Calculated properties

tetragonal InGaSb2(001) [zincblende (100)]/B1 MgO(100) stack by r2SCAN+rVV10 with HSE06 band edges -> valence band offset ΔEv (positive if lower in the substrate) 3.06 eV, conduction band offset ΔEc (positive if lower in the substrate) -3.52 eV